Computed values

orthorhombic NbGeAs (space group Pnma) | r2SCAN | volume: 17.0 Å³ per atom
cubic ordered Ge0.875Si0.125 (space group P-43m) | r²SCAN+rVV10 | volume: 22.2 Å³ per atom